Calculated properties

optB88-vdW//r2SCAN+rVV10 run on clean copper (111) surface, reaction Hf(NMe2)4 → Hf(NMe2)3* + NMe2* (Hf(NMe2)4 = tetrakis(dimethylamido)hafnium) at a full inhibitor layer of 1,3-diisopropylimidazol-2-ylidene (bound by IiPr → IiPr*; 1.3 per nm²), surface cell area 1.48 nm² (remark: not checked against measurements; the inhibitors move aside, over an unknown barrier) finished: reaction energy (from the separated reactants to the adsorbed products) = 0.90 eV